Simulation summary

Formula; Space group; Case; Functional; Result
CdTi(BO3)2; #148; -; r2SCAN with independent particles and HSE06's gap, at long wavelengths; "zero-frequency birefringence at the independent-particle level 0.098; long-wavelength refractive index (IPA) 1.97"
Li4MgHg3; #71; (015) facet; r²SCAN; work function φ 3.4 eV